{"formula": "WMoO6", "sg": "P4mm, #99", "case": "Ta at the Mo position (TaMo), 1/4 substitution", "xc": "PBE", "substitutional energy [eV]": -1.35}
{"formula": "Li4NaF5", "sg": "I4/mmm", "case": "Cd substituting for Li (site 1 of 2), 1 in 20", "xc": "LDA", "remark": "doubtful: it includes the strain energy of another functional's geometry", "substitutional energy [eV]": 5.99}